DFT results

F_O in low-density a-InGaZnO$_{4}$ (4.75 g/cm³), q = +1, fluoride, d(F–Ga) = 1.87 Å, d(F–Zn) = 2.24 Å
functional: r²SCAN
remark: a learned potential made the glass
highest harmonic wavenumber of the defect with the host atoms frozen: 406 cm⁻¹
AIM charge q(F) of that atom: -0.80 e

water interstitial (H2O or 2 OH) in amorphous In-Ga-Zn oxide of atomic ratio In:Ga:Zn = 2:1:2, charge 0, as two hydroxyls, with O bonded to Ga at 1.85 Å, Zn at 1.97 Å, and O bonded to Zn at 2.01 Å, In at 2.13 Å
functional: r²SCAN
remark: a learned potential made the glass
highest harmonic wavenumber of the defect with the host atoms frozen: 3717 cm⁻¹
average net Bader charge on that O: -1.29 e

O-site F dopant in amorphous InGaZnO (In/Ga/Zn = 10/1/1), defect charge +1, fluoride anion with one Zn–F bond of 2.00 Å and two In–F bonds of 2.21 and 2.45 Å
functional: r²SCAN
remark: a learned potential made the glass
highest harmonic wavenumber of the defect with the host atoms frozen: 419 cm⁻¹
AIM charge q(F) of that atom: -0.81 e

Cl_O in amorphous Ga-Zn oxide (Ga:Zn = 5:1), charge +1, as a chloride ion, with Cl bonded to Ga at 2.35 Å, Ga at 2.36 Å, Ga at 2.50 Å
functional: r²SCAN
remark: a learned potential made the glass
highest harmonic wavenumber of the defect with the host atoms frozen: 330 cm⁻¹
AIM charge q(Cl) of that atom: -0.65 e